First-principles data

According to DFT (PBEsol), Cs2LiInCl6 in P4/mmm has a reciprocal of the direction-averaged inverse hole effective mass of 1.732 mₑ.

At the DFT (PBE) level, NaBiHf2O6 in P4mm shows a volume per atom of 14.3 Å3/atom.

At the rev-vdW-DF2 level, ZrMoSe3Te in P3m1 shows a D(E) averaged from about 0.2 eV below to about 0.2 eV above E_F of 0.499 states/eV per atom.

According to BLYP, SnOHCl in Pmm2 has a formation energy per atom of -1.03 eV atom⁻¹.

According to mBJ, Y2InN3 in P-3m1 (remark: doubtful) has a reciprocal of the direction-averaged inverse hole effective mass of 0.534 mₑ.

At the DFT (PBEsol) level, Sr2ZrSnO6 in Pmm2 shows a volume per atom of 13.8 Å3/atom.

At the MACE-MPA-0 (machine-learned potential) level, AuBSi in P63/mmc (remark: doubtful: it relaxed to a cell whose proportions differ from the given one's by over 8%) shows a formation energy per atom of 0.45 eV atom⁻¹.

According to PET-OMAD-S (machine-learned potential), MgZnO2 in Pmn2_1 (biaxially strained by +2% in the (001) plane) has an elastic strain energy of 5.456 meV/atom and an avg. in-plane stress (+ = tension) of 3.467 GPa.

According to GFN1-xTB (tight binding), NbSSe in P-6m2 (P-6m2 ordered phase, 5% dissimilar pairs) has a volume per atom of 16.9 Å3/atom.

According to DFT (PBE), BaCo2AsPO8 in R3 (biaxially strained by -2% in the (0001) plane) has a volume per atom of 12.9 Å3/atom.

According to DFT (LDA), CoNi4Si10 in R-3m (biaxially strained by +2.4% in the (0001) plane) has a lattice parameter along the a axis of 3.863 Å, a cell parameter along the c axis of 45.56 Å, a density of 4.862 g/cm3, a mean nearest-neighbour (NN) spacing of 2.299 Å, a shortest Ni nearest-neighbour distance of 2.294 Å and a longest Ni–neighbour distance in the first coordination sphere of 2.366 Å.

According to PET-OMAD-S (machine-learned potential), V5CN4 in R-3m (biaxially strained by -1% in the (11-20) plane) has a volume per atom of 8.4 Å3/atom.